When monoclinic FMoNaO3 [P21/m, monoclinic] is calculated with r2SCAN with spin–orbit coupling, the valence spin splitting is 0.00 meV, the valence spin splitting coefficient α is 0.00 eV Å, the conduction spin splitting is 0.00 meV and the conduction spin splitting coefficient α is 0.00 eV Å.
We ran r²SCAN on monoclinic Pt5Sc6Sn [P2/m, monoclinic] and found that its interband ε2 (0.5 eV) is 99, its interband ε2 (0.75 eV) is 51, its interband ε2 (1 eV) is 29, its interband ε2 (1.25 eV) is 17, its interband ε2 (1.5 eV) is 12 and its interband ε2 (2 eV) is 8.4.
We ran r²SCAN on cubic FeIrP [F-43m, cubic] and found that its wavelength (dip in reflectance) is 520 nm and its reflectance (dip in reflectance) is 56 %.
We ran r²SCAN on orthorhombic Pt3Sr2 [Cmce, orthorhombic] (remark: metallic, and in good metals electrons carry most of the heat) and found that its bulk over shear modulus is 2.59, its longitudinal sound speed is 3.54 km/s, its transverse sound speed is 1.79 km/s, its mean sound speed is 2.00 km/s, its Debye temperature is 209 K and its minimum lattice thermal conductivity is 0.49 W/(m K).
We ran r²SCAN on monoclinic GeSi [C2/m, monoclinic] and found that its calculated least direct gap is 1.27 eV.
When trigonal BaCuO6Te [P312, trigonal] is calculated with r²SCAN, the electron mass (in the ab plane) is 4.1 m_e and the electron mass (along c) is 24 m_e.
We ran r²SCAN on orthorhombic Ru6Sc5Ti [Cmmm, orthorhombic] and found that its states at the Fermi level is 0.71 per eV per atom.
When monoclinic Ag6AlAu2 [C2/m, monoclinic] is calculated with r²SCAN, the states at the Fermi level per eV per atom of its element (Ag 4d) is 0.038, the states at the Fermi level per eV per atom of its element (Au 5d) is 0.083 and the states at the Fermi level per eV per atom of its element (Al 3p) is 0.38.